{"compound": "Li3Zr3Rh3Sn2Si", "space_group": "Imm2", "method": "MPB, on r2SCAN+rVV10 with the gap of HSE06", "least pitch of two waveguides at 1550 nm [nm]": 798}
{"compound": "Zr3Ag", "space_group": "Pm-3m", "system": "(111) surface", "method": "r2SCAN+rVV10", "surface energy [J/m²]": 1.80}